| compound | symmetry | system | measured | functional | remark | result |
|---|---|---|---|---|---|---|
| InGaAsSb | R3m | - | - | r2SCAN | - | atomic volume 28.9 Å³/atom |
| BaHfFe2Si2 | No. 99 | V_Hf^0 center, 24-atom cell, from the pure elements | - | MACE-MPA-0 (machine-learned potential) | - | formation energy E_f 2.30 eV |
| zinc-blende SnGe | - | - | - | PBE | - | a-axis lattice constant 6.214 Å; density ρ 5.297 g cm⁻³; mean distance to the closest neighbouring atom 2.691 Å; mean separation ⟨d⟩ between tin and its 4 closest neighbors 2.691 Å |
| Ta2O5 | No. 59 | - | Ta2O5 (phase not stated): formation enthalpy = -2050 kJ/mol (298 K) | PBEsol | - | ΔHf -2.90 eV/atom |
| Ta2BP | No. 166 | - | - | PBEsol | without LO-TO splitting | highest-frequency Γ mode without LO–TO splitting 640 cm⁻¹ |
| Cd4ZnS3Se2 | No. 44 | (100) slab, 8.2 Å film | - | PBEsol | - | calculated electronic band gap 1.63 eV |
| ScAl2P3 | No. 187 | (11-20) slab, 7.2 Å film | - | PBEsol | - | γ_surf 1.09 J/m² |
| Sn2S3Se | No. 8 | - | - | r2SCAN+D3(BJ)-ATM | - | atomic volume 24.1 Å³/atom |
| Zn2SSe | No. 156 | - | - | HSE06@PBE | - | calculated lowest direct bandgap 2.416 eV |
| MoN | No. 194 | (11-20) slab, 4.3 Å film | - | r2SCAN | - | γ_surf 2.56 J/m² |
| AuAl | No. 11 | - | - | PET-OMAD-S (machine-learned potential) | - | atomic volume 17.0 Å³/atom |
| InAl3Ga2As6 | No. 156 | - | - | PBEsol | - | density ρ 4.587 g cm⁻³; mean distance to the closest neighbouring atom 2.473 Å; a-axis lattice constant 4.048 Å; mean separation ⟨d⟩ between gallium and its 4 closest neighbors 2.473 Å; mean separation ⟨d⟩ between aluminum and its 4 closest neighbors 2.468 Å |
| WMoO6 | Pmc21 | sheet, 1 layer | - | rVV10 | - | cleavage energy Ecl 0.45 J/m² |
| Cu | - | - | - | PBE+D3(BJ) | doubtful | average DOS within approximately ±0.4 eV of the Fermi level 0.296 states/eV per atom |
| Rh2O3(II)-type In2O3 | - | (010) slab, 11.2 Å film | - | PBEsol | doubtful: it includes the strain energy of another functional's geometry | γ_surf 1.51 J/m² |
| HgCdSTe | No. 156 | (11-20) slab, 8.7 Å film | - | WC | - | calculated lowest direct bandgap 1.443 eV |